With r2SCAN meta-GGA, we obtain for BaSi (Cmcm) a magnetic moment per atom of 0.00 μ_B/atom.

Calculations on CaSr₂F₆ (101̄3) (P3̄m1, No. 164) with r2SCAN+rVV10 yield a surface formation energy of 0.60 J m⁻².

With r2SCAN meta-GGA, we obtain for RuPrSi (P4/nmm, No. 129) an elastic shear modulus of 48 GPa and an E of 120 GPa.

Calculations on Cu₄MgY (210) (F4̄3m, No. 216) with r2SCAN meta-GGA yield a surface formation energy of 1.54 J m⁻².

Calculations on MoGa₇Ag₈Te₄S₁₂ (P1, No. 1) with HSE06 hybrid DFT yield a theoretical E_gap of 1.04 eV.

With r2SCAN meta-GGA, we obtain for Ir₃Y₅ (P6₃/mcm, No. 193) a theoretical E_gap of 0.00 eV.

With r2SCAN meta-GGA, we obtain for Hf3In2B4 (P-6m2) a volume of 14.2 Å^3/atom.

Calculations on the point defect Hᵢ in PdS₂ (Pbca, No. 61) with r2SCAN+rVV10, against HSE06's band edges yield an E_C − E_D of 0.48 eV, an acceptor ionization energy of 0.75 eV, a min(E_T − E_V, E_C − E_T) for the deepest defect level of 0.48 eV and a formation energy of interstitial H⁺ with the Fermi level at the valence band maximum of 0.76 eV.